| crystal | space group | system | theory | result |
|---|---|---|---|---|
| WIr5 intermetallic | #38 | biaxially strained by +1.2% in the (100) plane | PET-MAD-S 1.6 (machine-learned potential) | E_strained − E_unstrained 7.499 meV/atom; average in-plane normal stress (+ tensile, − compressive) 6.678 GPa |
| TiW2Cu intermetallic | #99 | - | r2SCAN meta-GGA | theoretical density 13.26 g cm⁻³; mean nearest-neighbour distance 2.662 Å; cell parameter a 3.195 Å; unit-cell parameter c 5.877 Å; mean W-site bond distance (CN = 14) 2.876 Å |
| Cu1 K2 Li1 O4 Pb1 | #8 | - | DFT (PBEsol) | ΔEf -1.19 eV atom⁻¹ |
| O8 P2 Pb1 Ti1 | #12 | - | r2SCAN meta-GGA | mean Pb-site bond distance (CN = 6) 2.651 Å |